First-principles data

r2SCAN run on tetragonal Zr₄MoGa₃ in I4/mcm, tetragonal finished: computed band-gap energy = 0.00 eV
HSE06 run on trigonal GaInP₂ in P3m1, trigonal finished: computed band-gap energy = 1.52 eV [measured: Ga0.5In0.5P (alloy, F-43m): band gap = 1.92 eV (298 K, totally disordered alloy, near 1:1 Ga:In)]
HSE06 run on beta-TaNO in P21/c, at 15 GPa finished: computed band-gap energy = 3.11 eV [measured: TaNO (P21/c) at ambient pressure: band gap = 2.5 eV (approximate value)]
PBEsol run on cubic pyrochlore Ca₂Ta₂O₇, (001) biaxial strain, ε∥ = +2%, ε⊥ = 0 finished: computed band-gap energy = 2.32 eV
PBE0 run on orthorhombic CH₄N₂Se in Pmc2₁, orthorhombic, in the CH₄N₂S lattice (remark: doubtful: a control may not isolate what it is meant to, or may not be quite as described) finished: computed band-gap energy = 4.73 eV
rev-vdW-DF2 run on trigonal NbMo₃Se₆Te₂ in P3m1, trigonal, at 4 GPa finished: computed band-gap energy = 0.00 eV
LDA+U+SOC run on monoclinic KGdSeS in P2/m, monoclinic finished: computed band-gap energy = 1.51 eV
PBEsol run on Ni8CuRhAl10 in I4/mmm, +4.5% biaxial strain in the (001) plane finished: computed band-gap energy = 0.00 eV
PBEsol run on CuGa2AsSe2 in I-4m2 finished: computed band-gap energy = 0.00 eV
evGW@r2SCAN run on monoclinic Cu₄CdSi₂S₇ in C2, monoclinic finished: computed band-gap energy = 2.21 eV
rMS-RPBEl run on tetragonal Cr₂Mn₃Al in P4/mmm, tetragonal finished: computed band-gap energy = 0.00 eV
TASK run on tetragonal LiCuSO₄ in I4̄, tetragonal finished: computed band-gap energy = 2.98 eV